At the LDA level, neutral antisite Ti on the Zr sublattice (Ti_Zr) (site 1 of 2) in rhombohedral ordered Zr0.8Ti0.2C (space group R-3m, rhombohedral) (supercell size: 30 atoms, reference: pure elements) (remark: doubtful: it includes the strain energy of another functional's geometry) shows a formation energy of 0.73 eV.
According to r2SCAN+SOC, the (100) surface of CaAuAl (space group P4/nmm) (15.0 Å film) (remark: doubtful) has a near-Fermi-level density of states (DOS, window half-width ≈ 0.2 eV) of 0.529 states/eV per atom.
According to PET-OMAD-S (machine-learned potential), monoclinic As3Ca3Hg2P (space group Cm, monoclinic) has a shear sound speed (polycrystalline) of 2.130 km s⁻¹ and a Θ_D (elastic) of 249.3 K.
According to r2SCAN, a neutral missing Sb atom (Va_Sb) in trigonal Hf6Sb2V (space group P31m, trigonal) (supercell size: 27 atoms, reference: pure elements) has a formation energy of 3.89 eV.